First-principles data

The reaction O-H* + GaCl3 → O-GaCl2* + HCl on a-SiO2 with a surface OH coverage of 4.1 per nm² (slab cell with a surface area of 1.45 nm²) was studied in r2SCAN+rVV10 (remark: one patch of a glass that a learned potential made; the reference surface relaxed to a lower form; the slab has a lower form), where its d_Ga-O (new bond, product state) equals 1.82 Å.

Within HSE06//r2SCAN+rVV10, a rearranged form of bare β-Ga2O3(010), after replacing 7.3 O per nm² by 2 Cl each (1.37 nm² cell) (remark: a rebuilt layer, which a real surface needn't reach) is found to have a shift of the vacuum level from the unmodified surface, relative to the potential deep in the slab of 0.61 eV.

Within PBEsol, the band of the symmetric Ge-H stretch of GeH3 bonded to Si (one mode per cell) at the reacting site after the step Ge2H6(g) → GeH3* + GeH3* (at neighbouring atoms of two dimers in one row (bare Si and bare Ge)) on (001) face of silicon (2×1 structure, rest of the surface covered with H) (A_cell = 2.4 nm²) (remark: the product may have lower forms) is found to have an ω_harm of 2055 1/cm.

The band of the antisymmetric Ru-S stretch of S bonded to C and three Ru (one mode per cell) at the reacting site after the step EtSH → SEt* + H* (EtSH dissociates at a bond to H) on Ru(0001) with no preadsorbed species (A_cell = 1.0 nm²) was studied in PBEsol (remark: such values missed their lab check in r2SCAN+rVV10; the product may have lower forms), where its ω_harm equals 307 1/cm.

zirconium-doped In2O3 (Ia-3) containing 9.5×10²⁰ cm⁻³ of substitutional Zr_In (3.12% of that sublattice) (ordered array of neutral impurities, 6 nearest-neighbor O, pure host's r2SCAN lattice, local symmetry 2, spin-orbit coupling neglected) was studied in TASK on r2SCAN geometries (remark: not checked against measurements; another form is close in energy, and other methods may prefer it), where its centre of the Zr d level in the conduction band measured from the top of the valence band equals 5.92 eV, its bottom of the Zr d level in the conduction band, measured from the valence band maximum equals 5.31 eV, its Zr d-level top in the CB (relative to VBM) equals 6.47 eV, its occupancy of the Zr d level in the conduction band equals 0.0 % and its dopant (Zr) contribution to the Zr d level within the conduction band (CB) equals 46 %.

Within HSE06, a Mn substitutional on Ga in InGaZnO4 in P2/m, #10 (Ga and Zn ordered in rows, charge +2, spin 1, about Cs symmetry, nucleus: In with 6 O at 2.13 to 2.28 Å, 3.61 Å from the atom with the most spin, mean of 2 alike) is found to have a Voronoi spin population of the atom of 0.002 electrons, a local s-channel spin population (PAW-sphere projection) of 0.001 electrons, a PAW-sphere p spin population of the atom of 0.001 electrons and a d-orbital spin population in the atom's PAW sphere of 0.001 electrons.

gaseous Al(N(CH3)2)2Cl (p = 10 Pa, p(N2) = 100 Pa) was studied in unimolecular rate theory on r2SCAN-D4//PBE0-D3(BJ) (remark: the same calculation in ωB97M-V missed its lab check on main-group rates), where its log10 of the total first-order rate constant for one-step unimolecular decomposition, in s⁻¹, at 100 °C equals -9.1, its log10 of the total first-order rate constant for one-step unimolecular decomposition, in s⁻¹, at 200 °C equals -4.3, its log10 of the total first-order rate constant for one-step unimolecular decomposition, in s⁻¹, at 300 °C equals -1.2, its log10 of the total first-order rate constant for one-step unimolecular decomposition, in s⁻¹, at 400 °C equals 1.0 and its onset temperature of one-step unimolecular decomposition, criterion k_tot = 0.01 s⁻¹ equals 270 °C.

delta-Ni2Al3 in P-3m1, #164 (single-crystalline, (0001) top surface, I ∥ [11-20], specularity parameter p = 0 at all surfaces) was studied in r2SCAN + a Boltzmann size-effect model (remark: not checked against measurements; its bulk resistivity comes from a calculation that missed its lab check), where its resistivity at 295 K for a film thickness of 5 nm equals 13.4 uOhm cm, its resistivity at 295 K for a film thickness of 10 nm equals 9.17 uOhm cm and its resistivity at 295 K for a film thickness of 20 nm equals 6.80 uOhm cm.